barium niobium oxide (Ba$_4$Nb$_4$O$_{11}$) (P4/mmm); DFT (r2SCAN); magnetic moment per atom: 0.12 μB/atom
cesium indium bromide (CsInBr$_2$) (Amm2); DFT (r2SCAN); magnetic moment per atom: 0.00 μB/atom
magnesium iron oxide (Mg$_2$Fe$_2$O$_5$) (P2$_1$/c); r2SCAN+U; magnetic moment per atom: 0.00 μB/atom
YI$_2$O$_6$Cl (P-6m2); r2SCANh; magnetic moment per atom: 0.00 μB/atom
Rb2FeF5 (Pnma); r2SCAN+U; magnetic moment per atom: 0.00 μB/atom
MgCu$_4$Se$_2$S (R-3m); HSEsol; magnetic moment per atom: 0.00 μB/atom
marcasite FeTe2 (Pnnm); DFT (r2SCAN); magnetic moment per atom: 0.00 μB/atom
NaAlH2 (C2/m); DFT (r2SCAN); magnetic moment per atom: 0.00 μB/atom
TiV2H (P4/nmm); DFT (r2SCAN); magnetic moment per atom: 0.00 μB/atom
TaWNi$_3$Ir$_3$ intermetallic (P-6m2); DFT (r2SCAN); magnetic moment per atom: 0.10 μB/atom
thallium magnesium manganese sulfide (Tl$_4$Mg$_3$Mn$_2$S$_7$) (P3m1); DFT (r2SCAN); magnetic moment per atom: 0.00 μB/atom
francium yttrium bromide (Fr$_2$YBr$_5$) (P4/mmm); r2SCAN+rVV10; magnetic moment per atom: 0.00 μB/atom